Simulation summary

crystal	case	method	remark	result
thermal ALD of CuAl2 on Al/Cu-terminated θ-CuAl2(101) from Cu(P(CH3)3)Cp, then AlCl3, then H2	doses: 10 Pa for 2 s then 100 Pa for 10 s then 100 Pa for 10 s, with 5 s purges	a mean-field microkinetic model on optB88-vdW//rev-vdW-DF2 (worse than guessing on published processes)	this model missed its lab check; the precursor already loosens a ligand as it lands; the model has no sink for the precursor's carbon, so any that stays limits growth; saturation is unsure, as dense layers rebuild the surface; no growth of CuAl2, with solid C favoured; that may be false, as this functional puts deposition too far uphill	net Al growth per cycle (100 °C) 0.00 atoms/nm²; net Cu growth per cycle (100 °C) 0.00 atoms/nm²
thermal ALD of Ni2Al3 on Al-terminated Ni2Al3(10-11) from Ni(dmap)2, then Al(CH3)3, then H2	doses: 10 Pa for 2 s then 100 Pa for 10 s then 100 Pa for 10 s, with 5 s purges, dmap: 1-dimethylamino-2-propoxide	a mean-field microkinetic model on rev-vdW-DF2 (worse than guessing on published processes)	this model missed its lab check; growth from the precursor alone may be false; the precursor already loosens a ligand as it lands; the model has no sink for the precursor's carbon, so any that stays limits growth; saturation is unsure, as dense layers rebuild the surface; self-limited growth, with solid C favoured; the amount may depend on the film's assumed reach; growth that counts as self-limited may still rise with the dose	net Al growth per cycle (300 °C) 4.3 atoms/nm²; net Ni growth per cycle (300 °C) 4.0 atoms/nm²
thermal ALD of NiAl on Al-terminated NiAl(100) from Ni(dmap)2, then Al(CH3)2Cl, then H2	doses: 10 Pa for 2 s then 100 Pa for 10 s then 100 Pa for 10 s, with 5 s purges, dmap: 1-dimethylamino-2-propoxide	a mean-field microkinetic model on r²SCAN+rVV10//rev-vdW-DF2 (worse than guessing on published processes)	this model missed its lab check; growth from the precursor alone may be false; the precursor already loosens a ligand as it lands; the model has no sink for the precursor's carbon, so any that stays limits growth; saturation is unsure, as dense layers rebuild the surface; unlimited, CVD-like growth from an endless supply of gas, off the film's composition, with solid C favoured; not yet steady	net Al growth per cycle (300 °C) 340 atoms/nm²; net Ni growth per cycle (300 °C) 43000 atoms/nm²
thermal ALD of Al3Ta on Al-terminated Al3Ta(110) from TaCp(CO)4, then Al(CH3CH(CH2)CH3)3	doses: 10 Pa for 2 s then 100 Pa for 10 s, with 5 s purges	a mean-field microkinetic model on optB88-vdW//rev-vdW-DF2 (worse than guessing on published processes)	this model missed its lab check; the model has no sink for the precursor's carbon, so any that stays limits growth; saturation is unsure, as dense layers rebuild the surface; the cycles deposit an excess of the co-reactant's metal, with solid Al4C3 favoured; the co-reactant alone keeps depositing its own metal	net Al growth per cycle (300 °C) 910 atoms/nm²